Calculated properties

hydroxylated wurtzite ZnO(0001) (5.6 bridging OH/nm²), surface Zn atom (bonded to 4 O; 1.3 Å below the adsorbate-free surface's top heavy atom; one of 2 alike) beside reacted HCl (split into Cl (on Zn) and H (on O)), coverage 0.92 per nm²; r²SCAN ΔSCF on r²SCAN+rVV10 geometries (remark: its lab check passed, but had no case like this; the slab has an unscreened polarization field; the slab's own field lowers the top's lines by roughly 0.2 eV against the substrate's; its calibration, in a metal, may not carry over; other products may be lower); core-level Zn 2p3/2 binding energy (from the vacuum level of the adsorbate-free surface, calibrated to one measured line): 1024.57 eV